Simulation summary

* Ag4CuCa5 (space group P4/mmm, No. 123): r2SCAN avg. Bader vol. (Ca) 15.1 Å³, avg. Bader vol. (Cu) 31.0 Å³, avg. Bader vol. (Ag) 34.5 Å³
* Co2KCsBr6 (space group C2/c, No. 15): r²SCAN+U+rVV10 hull distance 57 meV atom⁻¹, crystallographic density Dx 3.66 g cm⁻³
* Y2H2Br3Cl (space group P3m1, No. 156): HSE06 calculated energy band gap 4.74 eV
* ZnFe4Ge (space group C2/m, No. 12): r2SCAN zz component of the Zn electric-field-gradient tensor in its principal axis system 4.45 ×10²¹ V/m², zinc electric field gradient (EFG) asymmetry parameter 0.04, Zn NQCC (absolute value) 13.1 MHz, frequency of the uppermost Zn NQR line 3.94 MHz, zz component of the Ge electric-field-gradient tensor in its principal axis system 6.22 ×10²¹ V/m², germanium electric field gradient (EFG) asymmetry parameter 0.03
* tin(IV) sulfite (Sn(SO3)2) (space group P2_1/c, No. 14): r2SCAN calculated minimum direct band gap with spin-orbit coupling 3.66 eV
* Al2Ga3Ag3 (space group C2/m, No. 12): r2SCAN zz component of the Al electric-field-gradient tensor in its principal axis system 1.88 ×10²¹ V/m², aluminum electric field gradient (EFG) asymmetry parameter 0.11, Al NQCC (absolute value) 6.65 MHz, frequency of the uppermost Al NQR line 1.99 MHz
* Zr4InPN2 (space group P-6m2): r2SCAN CIELAB lightness L* 77, a* value 1, b* (CIELAB color) 0.00, CIELAB chroma C* 1
* potassium tetrachlorostannate(II) (K2SnCl4) (space group Cmmm, No. 65): r²SCAN+rVV10 shifted to the HSE06 gap direct absorption edge (α = 1 μm⁻¹) 4.12 eV, calculated energy difference ΔE (absorption onset minus band gap) 0.41 eV, direct absorption edge (α = 10 μm⁻¹) 4.83 eV, direct absorption coefficient at 589 nm 0.00 per μm, theoretical maximum power conversion efficiency of a 0.5 μm thick solar cell from direct absorption 0.0 %
* Ru2CeB2 (space group Fddd, No. 70): r2SCAN plasma energy 1.72 eV, r.m.s. Fermi speed 1.35 ×10⁵ m/s, λ × ρ0 26.1 ×10⁻¹⁶ Ω m², ωp,min 1.45 eV, largest principal plasma frequency 1.88 eV, ρλ along the most favorable axis 23.3 ×10⁻¹⁶ Ω m²
* Al2RhFe (space group P4/mmm, No. 123): r2SCAN DOS(EF) 0.17 per eV per atom
* Ag8GeTe6 (space group Pmn2_1, No. 31): HSE06 calculated smallest valence-to-conduction band separation at the same k-point 0.71 eV, calculated SOC-corrected band gap 0.58 eV, calculated minimum direct band gap with spin-orbit coupling 0.58 eV; vs measured: Ag8GeTe6 (F-43m): optical gap = 0.43 eV (293 K, absorption edge)
* CuPt2Mg3Y3 (space group P-62m, No. 189): r2SCAN ΔEf -0.75 eV per atom
* Rb2KLiBr4 (space group Imma): r²SCAN+rVV10 hull distance 67 meV atom⁻¹, atomization energy per atom 3.12 eV per atom, crystallographic density Dx 3.31 g cm⁻³
* GaRu5Zr2Si2 (space group P4/mbm, No. 127): r2SCAN zz component of the Zr electric-field-gradient tensor in its principal axis system -5.44 ×10²¹ V/m², zirconium electric field gradient (EFG) asymmetry parameter 0.34, Zr NQCC (absolute value) 23.1 MHz, frequency of the uppermost Zr NQR line 6.79 MHz, zz component of the Ga electric-field-gradient tensor in its principal axis system 3.73 ×10²¹ V/m², gallium electric field gradient (EFG) asymmetry parameter 0.00
* TiGaInF6 (space group C2, No. 5): r²SCAN + SOC VB spin splitting 0.00 meV, conduction-band spin splitting 5 meV
* Pa2O5 (space group C2/c): r²SCAN shifted to the HSE06 gap direct absorption edge (α = 1 μm⁻¹) 5.42 eV, calculated energy difference ΔE (absorption onset minus band gap) 0.87 eV, direct absorption edge (α = 10 μm⁻¹) 5.59 eV, direct absorption coefficient at 589 nm 0.00 per μm, theoretical maximum power conversion efficiency of a 0.5 μm thick solar cell from direct absorption 0.0 %
* NiAs-type FeSb (space group P63/mmc), 121Sb Mössbauer spectrum: r2SCAN Sb isomer shift δ (vs. InSb) 0.68 mm/s, Sb quadrupole coupling constant -4.50 mm/s, zz component of the Sb electric-field-gradient tensor in its principal axis system 10.3 ×10²¹ V/m², antimony electric field gradient (EFG) asymmetry parameter 0.54
* In5Co2Mg (space group P4_2/m, No. 84): r2SCAN Bader partial charge averaged over Mg sites 1.51 e, Bader partial charge averaged over Co sites -0.72 e, Bader partial charge averaged over In sites -0.01 e
* Ru2NiScC (space group P4/mmm, No. 123): r2SCAN Js 0.19 T, DOS spin polarization at EF -57 %
* Zr4C2PS (space group P-6m2, No. 187): r2SCAN 4d-projected electron count per Zr site in the occupied bands 2.9, occupied Zr 4d band center relative to the Fermi level -3.18 eV, 2p-projected electron count per C site in the occupied bands 3.3, occupied C 2p band center relative to the Fermi level -3.08 eV, 3p-projected electron count per P site in the occupied bands 3.8, occupied P 3p band center relative to the Fermi level -2.83 eV
* Zr2NaK3O6 (space group C2/m, No. 12): r2SCAN m*h (17° off [10−1]) 2.3 m_e, mh* (∥ b) 5.2 m_e, m*h (10° off [101]) 7.8 m_e
* La4PN2Te2 (space group C2/m, No. 12): r²SCAN+rVV10 shifted to the HSE06 gap calculated energy difference ΔE (absorption onset minus band gap) 0.08 eV, direct absorption edge (α = 10 μm⁻¹) 0.92 eV, direct absorption coefficient at 589 nm 16 per μm, theoretical maximum power conversion efficiency of a 0.5 μm thick solar cell from direct absorption 23.5 %
* Fr3IO5 (space group Cmcm): r2SCAN zz component of the I electric-field-gradient tensor in its principal axis system -4.56 ×10²¹ V/m², iodine electric field gradient (EFG) asymmetry parameter 0.48, I NQCC (absolute value) 75.8 MHz, frequency of the uppermost I NQR line 21.8 MHz
* Np2Cl8F (space group P-1, No. 2): r²SCAN+rVV10 ΔEf -2.16 eV per atom
* C13H24ClNO (space group P-1, No. 2): r²SCAN+rVV10 2p-projected electron count per C site in the occupied bands 3.0, DOS-weighted average of E − E_VBM over occupied C 2p states -4.45 eV, 1s-projected electron count per H site in the occupied bands 0.7, DOS-weighted average of E − E_VBM over occupied H 1s states -4.92 eV, 2p-projected electron count per O site in the occupied bands 5.0, DOS-weighted average of E − E_VBM over occupied O 2p states -2.89 eV
* Zn3CuCa (space group Cmcm, No. 63): r2SCAN ΔEf -0.20 eV per atom
* Al4CuPtSc2 (space group Amm2, No. 38): r2SCAN avg. Bader vol. (Sc) 11.7 Å³, avg. Bader vol. (Pt) 35.3 Å³, avg. Bader vol. (Cu) 25.4 Å³, avg. Bader vol. (Al) 12.5 Å³
* La6SbAs3P2 (space group C2/m, No. 12): r²SCAN+rVV10 shortest La–As bond length 3.03 angstrom, shortest La–P bond length 3.03 angstrom, shortest La–Sb bond length 3.17 angstrom
* ZrTiSbP (space group P-3m1): r2SCAN unscreened Drude plasma frequency ħω_p 2.36 eV, lowest bare plasma energy over all polarisations 2.11 eV, lowest volume plasmon energy Ep 18.20 eV, total solar absorptance of an opaque surface 47 %, luminous transmittance of a 10 nm thick film 27 %, hyperbolic bandwidth 0.00 eV
* dellaite (Ca6Si3O13H2): r2SCAN ∂Eg/∂p 70.8 meV/GPa, calculated derivative of the band gap with respect to ln V -6.54 eV, calculated direct-gap volume deformation potential aV -6.54 eV, B 92.4 GPa
* niobium oxide dichloride (NbOCl2) (space group C2, No. 5): r²SCAN+rVV10 cell volume per atom 20.1 Å^3/atom
* Sc2LaO2N (space group P-3m1, No. 164): r2SCAN shortest Sc–O bond length 2.19 angstrom, shortest Sc–N bond length 2.26 angstrom, shortest La–O bond length 2.63 angstrom